Computed values

At the LDA level, CdLi2Sb in Fm-3m (remark: doubtful) shows an average v_F of 10.41 10⁵ m/s. According to HSE06, a neutral bismuth-site vacancy (site 3 of 3) in Fe4Bi3LaO12 in Pm (40-atom host supercell) has a calculated widest band gap in the vicinity of the Fermi level of 0.803 eV, a calculated highest occupied to lowest unoccupied eigenvalue gap of 0.000 eV, a net spin magnetic moment per cell of 37 Bohr magnetons and a largest single-site spin moment (m_max) of 4.103 Bohr magnetons. At the rMS-RPBEl level, neutral tellurium on the arsenic site in La2AsTe in R-3m (pure-element reservoirs, 28-atom supercell) (remark: doubtful: it includes the strain energy of another functional's geometry) shows a defect formation energy of 0.1 eV. At the r2SCAN level, the (101) face of Ag3Pd4 in I4/mmm (d_slab = 8.3 Å) shows a specific surface energy of 1.5 J m⁻². According to mBEEF, a hafnium-on-titanium substitution in WTiZr3Si3 in P-6c2 (1 out of 4) has a DOS within ~0.4 eV of E_F of 0.564 states/eV per atom. At the TM level, the (110) face of Pd3Se in I-4 (d_slab = 14.3 Å) shows a DOS within ~0.2 eV of E_F of 0.504 states/eV per atom. According to r2SCAN, the (100) face of Ga2Pd2La in P4/nmm (d_slab = 8.8 Å) has a specific surface energy of 1.2 J m⁻². At the r2SCAN level, a manganese-on-cobalt substitution (site 4 of 4) in CuCo2Ru in R3m (6.25% Mn substitution) shows a lattice constant a of 2.578 Å, a c of 50.23 Å, an average of the 12 shortest interatomic distances from the doping site of 2.601 Å and a lattice volume change on a per-atom basis of 0.616 %. At the N12 level, the (11-20) face of ScO in R-3m (d_slab = 4.9 Å) (remark: doubtful: it includes the strain energy of another functional's geometry) shows a specific surface energy of 1.2 J m⁻². According to r2SCAN, an iridium-on-platinum substitution in Ni3Pt2Fe2 in I4/mmm (1 out of 10) has a lattice constant a of 2.686 Å, a c of 24.25 Å, an average of the 12 shortest interatomic distances from the doping site of 2.650 Å and a lattice volume change on a per-atom basis of -0.157 %. According to r2SCAN, Zr5BN4 in I4/m has a D_calc of 6.919 g/cm3, an average nearest-neighbor distance of 2.306 Å, a lattice constant a of 7.361 Å, a c of 4.632 Å and an average nearest-neighbor distance around Zr (CN = 6) of 2.324 Å. According to HSE06, Ge substituting for Sb in RhSbSe in P213 (1 in 16) (remark: doubtful: it includes the strain energy of another functional's geometry) has an energy of substitution of 1.1 eV. According to MACE-MPA-0 (machine-learned potential), the (110) face of CoV8 in I4/mmm (d_slab = 18.5 Å) has a specific surface energy of 2.6 J m⁻². According to r2SCAN+D3(BJ)-ATM, a phosphorus-on-oxygen substitution (next to 1 Al) in Al2Ca3O6 in I4/mmm (1 out of 30) has an energy of substitution of 7.7 eV. According to PET-OMat-S (machine-learned potential), InAg2Mg2 in P4/mbm has a V/N of 20 Å^3/atom. According to PBEsol, the (10-10) face of GaMnTiC in P63mc (d_slab = 12.8 Å) (remark: doubtful) has a net magnetization of 0.2 μB/atom. According to r2SCAN, Pb substituting for Tl in MgTlF3 in Pm-3m (1 in 8) has a calculated widest band gap in the vicinity of the Fermi level of 4.321 eV and a calculated highest occupied to lowest unoccupied eigenvalue gap of 0.000 eV. At the r2SCAN level, Y substituting for Mo in MoIr3 in P63/mmc (1 in 6) shows a lattice constant a of 5.536 Å, a c of 4.429 Å, an average of the 12 shortest interatomic distances from the doping site of 2.817 Å and a lattice volume change on a per-atom basis of 2.153 %. At the MS0 level, the (110) face of Mo5Ta4 in I4/mmm (d_slab = 13.6 Å) shows a DOS within ~0.2 eV of E_F of 0.756 states/eV per atom. At the r2SCAN level, W2Ta5CN6 in P3m1 shows a heat of formation of -0.9 eV/atom. At the OFR2 level, a tin-on-gallium substitution (site 1 of 5) in Ga7CuBa2 in C222 (1 out of 21) shows a DOS within ~0.4 eV of E_F of 0.344 states/eV per atom. According to SevenNet-l3i5 (machine-learned potential), Hg4BeTe5 in I-4 has a bulk elastic modulus of 38 GPa. According to PET-OMat-S (machine-learned potential), an aluminum-on-germanium substitution (next to 4 Co, 1 Pd and 4 Pt) in Co2PtPdGe2 in P4mm (1 out of 8) has an energy of substitution of -0.5 eV. At the BEEF-vdW level, the (100) face of In3Ag7 in C2/m (d_slab = 14.6 Å) (remark: doubtful: it includes the strain energy of another functional's geometry) shows a specific surface energy of 0.6 J m⁻².